{"formula": "Ca2O6PtSn", "sg": "P21/c", "case": "O vacancy, Wyck. 4e, frac. coords [0.14, 0.2, 0.45]", "xc": "DD-RSH-CAM", "transition level ε(+1/+2) measured from the VBM [eV]": 0.85, "transition level ε(+1/+2) measured down from the CBM [eV]": 2.86, "transition level ε(0/+1) measured from the VBM [eV]": 1.93, "transition level ε(0/+1) measured down from the CBM [eV]": 1.78, "transition level ε(-1/0) measured from the VBM [eV]": 3.21, "transition level ε(-1/0) measured down from the CBM [eV]": 0.50}
{"formula": "Ga2LaRh2", "sg": "P4/nmm", "case": "(112)-oriented surface, top layer RhGa, then La2Rh2Ga2", "xc": "r2SCAN", "vacuum work function [eV]": 3.85}